r2SCAN+rVV10 run on hydroxylated α-cristobalite SiO2(101) (single silanols, 4.9 OH/nm²), band of the umbrella of CH3 bonded to C (mixed with the wag of CH2 bonded to C and N; 2 modes per cell) at the reacting site after the step O-H* + SiMe3(NEt2) → O-SiMe2(NEt2)* + CH4, 1.6 nm² supercell (remark: the product may have lower forms) finished: contribution of the assigned motion to the band = 76 %
r2SCAN+rVV10 run on hydroxylated α-Al2O3(0001), with 15.3 bridging OH per nm², band of the antisymmetric Mo-F stretch of F bonded to Mo (mixed with the Mo-O stretch of OH bonded to Mo; the higher in wavenumber of 2 such; one mode per cell) at the reacting site after the step O-MoF5* + H2O → O-MoF4(OH)* + HF (earlier: MoF6 binds at O-H and loses F as HF), 1.4 nm² cell (remark: the product may have lower forms; less sure, as it couples to atoms that were held) finished: contribution of the assigned motion to the band = 53 %